Simulation summary

Zn on Hf's site near the interface of amorphous HfO2 on amorphous In3GaZn2O8, 2.0 Å into the amorphous HfO2 from interface 1, at a site bonded to 8 O; DFT-HSE06 (remark: one site in one model; includes a wider rearrangement of the stack; involves a charge at which the stack's own anions bond to each other; not converged with the cell's size; this method missed its lab check); (+2/0) charge transition level above the a-In3GaZn2O8 VBM 1.22 eV; (+2/0) charge transition level below the CBM of amorphous In3GaZn2O8 1.04 eV; (+2/0) charge transition level above the a-HfO2 VBM 1.66 eV; (+2/0) charge transition level below the CBM of amorphous HfO2 3.90 eV; (0/-2) charge transition level above the a-In3GaZn2O8 VBM 1.54 eV; (0/-2) charge transition level below the CBM of amorphous In3GaZn2O8 0.72 eV